Simulation summary

DFT (PBE) run on fluorite magnesium fluoride in Fm-3m, -3% uniaxial strain along [110] finished: energy relative to the unstrained cell = 1.021 meV/atom, uniaxial stress, positive in tension = -1.023 GPa
PET-MAD-S 1.6 (machine-learned potential) run on Ge2SiN4 in Cc, +3% biaxial strain in the (100) plane, other dimensions held finished: energy relative to the unstrained cell = 31.70 meV/atom, mean in-plane stress, positive in tension = 14.99 GPa
PET-OMat-S+D3(BJ) (machine-learned potential) run on HfNBr, sheet, +2% biaxial strain in its plane finished: energy relative to the unstrained cell = 10.76 meV/atom, mean in-plane stress, positive in tension = 3.440 N/m
MACE-MPA-0 (machine-learned potential) run on In3AlO6 in R3, +1.2% biaxial strain in the (10-10) plane finished: energy relative to the unstrained cell = 2.806 meV/atom, mean in-plane stress, positive in tension = 3.113 GPa
EAM (force field) run on TiCu in P4/nmm, -1.5% biaxial strain in the (001) plane finished: energy relative to the unstrained cell = 1.584 meV/atom, mean in-plane stress, positive in tension = -1.112 GPa
DFT (PBE) run on CsCl-type MnHg in Pm-3m, +3% biaxial strain in the (111) plane (remark: doubtful) finished: energy relative to the unstrained cell = 14.95 meV/atom
MACE-MPA-0+D3(BJ) (machine-learned potential) run on SnGeSi2O8 in P2/m, -2.4% biaxial strain in the (001) plane finished: energy relative to the unstrained cell = 13.18 meV/atom, mean in-plane stress, positive in tension = -9.537 GPa
MACE-MPA-0 (machine-learned potential) run on 4H-silicon carbide, -1% uniaxial strain along [11-20] finished: energy relative to the unstrained cell = 1.361 meV/atom, uniaxial stress, positive in tension = -4.124 GPa
SevenNet-0 (machine-learned potential) run on MnFePtNi5 in Immm, +2% uniaxial strain along [001], other dimensions held finished: energy relative to the unstrained cell = 3.088 meV/atom, uniaxial stress, positive in tension = 4.106 GPa
PET-OMAD-S (machine-learned potential) run on TaWS4, two-dimensional (2D) nanosheet, +1.5% uniaxial strain in its plane, at right angles to a shortest lattice vector finished: energy relative to the unstrained cell = 2.128 meV/atom, uniaxial stress, positive in tension = 1.514 N/m
DFT (PBEsol) run on GaAl2N3 in P3m1, +3% shear strain between [11-20] and [1-100] finished: energy relative to the unstrained cell = 4.077 meV/atom, shear stress = 4.037 GPa
PET-MAD-S 1.6 (machine-learned potential) run on LaAgZn in P-6m2, -1% uniaxial strain along [11-20] finished: energy relative to the unstrained cell = 0.357 meV/atom, uniaxial stress, positive in tension = -0.459 GPa
PET-MAD-S 1.6 (machine-learned potential) run on GeSi2N4 in P2_1/m, -3.6% biaxial strain in the (001) plane, other dimensions held finished: energy relative to the unstrained cell = 50.72 meV/atom, mean in-plane stress, positive in tension = -22.11 GPa
optB86b-vdW run on AgCuTa2O6 in R32, +1% uniaxial strain along [0001], other dimensions held (remark: doubtful: it includes the strain energy of another functional's geometry) finished: energy relative to the unstrained cell = -0.974 meV/atom
PET-OMat-S+D3(BJ) (machine-learned potential) run on CaCu2O2 in I41/amd, -1% biaxial strain in the (001) plane finished: energy relative to the unstrained cell = 0.866 meV/atom, mean in-plane stress, positive in tension = -1.127 GPa
EAM (force field) run on Fe2PtPdNi8 in Pm, -1.5% uniaxial strain along [001] finished: energy relative to the unstrained cell = 0.993 meV/atom, uniaxial stress, positive in tension = -1.797 GPa
MACE-MPA-0 (machine-learned potential) run on Ti3PtSi4 in Pm, -1.5% uniaxial strain along [001] finished: energy relative to the unstrained cell = 0.668 meV/atom, uniaxial stress, positive in tension = -0.983 GPa
PET-OMat-S (machine-learned potential) run on Ga7As6Sb in I-4m2, +1.6% biaxial strain in the (001) plane finished: energy relative to the unstrained cell = 3.595 meV/atom, mean in-plane stress, positive in tension = 1.430 GPa
PET-OMAD-S (machine-learned potential) run on TaNbSb2O10 in Pm, +1.5% biaxial strain in the (100) plane finished: energy relative to the unstrained cell = 6.874 meV/atom, mean in-plane stress, positive in tension = 5.421 GPa
MACE-MPA-0+D3(BJ) (machine-learned potential) run on bismuth selenide in Pnma, -2.4% biaxial strain in the (010) plane finished: energy relative to the unstrained cell = 5.962 meV/atom, mean in-plane stress, positive in tension = -1.434 GPa
EAM (force field) run on body-centered cubic vanadium, +1% biaxial strain in the (110) plane finished: energy relative to the unstrained cell = 1.717 meV/atom, mean in-plane stress, positive in tension = 1.958 GPa
SevenNet-l3i5 (machine-learned potential) run on Sc7Cl10 in C2/m, -1.5% biaxial strain in the (001) plane finished: energy relative to the unstrained cell = 1.586 meV/atom, mean in-plane stress, positive in tension = -0.648 GPa
SevenNet-l3i5 (machine-learned potential) run on InFe3O6 in R3, -2% biaxial strain in the (0001) plane finished: energy relative to the unstrained cell = 8.700 meV/atom, mean in-plane stress, positive in tension = -6.200 GPa
PET-OMat-S (machine-learned potential) run on TaNbC in P2/m, -0.5% biaxial strain in the (001) plane finished: energy relative to the unstrained cell = 0.969 meV/atom, mean in-plane stress, positive in tension = -2.179 GPa